Simulation summary

formula & system & method & remark & harmonic wavenumber of the band's lowest mode [cm-1] & harmonic wavenumber of the band's highest mode [cm-1] \\
\hline
α-cristobalite SiO2(101) with 4.9 single silanols per nm² & band of the Hf-N stretch of N bonded to two C and Hf (mixed with the torsion of CH3 bonded to C; the 3rd highest in wavenumber of 3 such; 2 modes per cell) at the reacting site after the step O-H* + Hf(NEtMe)4 → O-Hf(NEtMe)3* + HNEtMe, 1.6 nm² cell & r²SCAN+rVV10 & such values missed their lab check in r2SCAN+rVV10; the product may have lower forms; less sure, as it couples to atoms that were held & 305 & 311 \\